Simulation summary

amorphous SiO2 with 4.1 OH groups/nm², surface O atom (bonded to 2 Si, and to Al of the adsorbate; 2.8 Å below the adsorbate-free surface's top heavy atom) beside the adsorbed product of the step O-H* + (O)2AlCl* → (O)3Al* + HCl (earlier: AlCl3 monomer binds at O-H and loses Cl as HCl, then the grafted group loses Cl as HCl to another O-H), coverage 0.69 per nm²
functional: HSE06 ΔSCF on r²SCAN+rVV10 geometries
remark: its lab check passed, but had no case like this; one small patch, and a learned potential made the glass; the surface is metastable, as it has a lower form; the product may have lower forms
O 1s core-level binding energy (CLBE, from the surface's pre-adsorption vacuum level, aligned to one measured peak): 538.81 eV
ΔBE(O 1s) vs. the substrate peak: 0.64 eV